PET-OMAD-S (machine-learned potential) gives Al substituting for Mg (site 2 of 2) in Mg2Zn5O7 (space group R3m) (1 in 6) an energy of substitution of -0.39 eV. PBE predicts that a neutral Sb-on-As antisite (site 1 of 5) in In4Ga2As5Sb (space group P3m1) (36-atom cell, from the pure elements) has a formation energy of 0.17 eV. PBEsol predicts that a trigonal RuCo2(0001) slab (space group P-3m1) (t_film = 12.2 Å) (remark: not the ground state) has a surface energy per unit area of 2.72 J/m2. WC gives a neutral vacancy on the W sublattice in tetragonal tungsten trisulfide (space group P4/ncc) (supercell size: 32 atoms, chemical potential limit: W-rich) (remark: doubtful: it includes the strain energy of another functional's geometry) a formation energy of 3.17 eV. RPBE predicts that Sb incorporated on the Ge sublattice in trigonal MgGe2Br6 (space group P-3m1) (substitution level 1/8) (remark: doubtful: the moment doesn't fit the electron count, so bands are partly filled on this k-mesh) has a net spin magnetic moment per cell of 0.773 μB and a largest atomic spin magnetic moment of 0.227 μB. r²SCAN predicts that a monoclinic cobalt monogermanide(110) slab (space group C2/m) (t_film = 10.6 Å) has a WF of 4.83 eV. PBEsol predicts that Cu2FeSnS4 (space group Fmm2) has an a of 7.624 Å, a cell length b of 7.625 Å and a cell length c of 10.53 Å. r²SCAN predicts that a neutral Si-on-V antisite in VTi3Si4 (space group Pmmm) (32-atom cell, from the pure elements) has a formation energy of 1.19 eV. PBEsol predicts that Ru incorporated on the Nb sublattice in rhombohedral lithium hexafluoroniobate (space group R-3) (substitution level 1/4) has a net spin magnetic moment per cell of 3 μB and a largest atomic spin magnetic moment of 2.062 μB. LDA gives In incorporated on the Al sublattice in orthorhombic copper aluminum diselenide (space group Amm2) (substitution level 1/9) an energy of substitution of 0.74 eV. PBE+D3(BJ) predicts that a cubic sodium thallide(110) slab (space group Pm-3m) (t_film = 10.9 Å) has a WF of 2.94 eV. PBEsol predicts that a rhombohedral copper gallium telluride(11-20) slab (space group R-3m) (t_film = 4.0 Å) has an ionisation energy of 4.87 eV.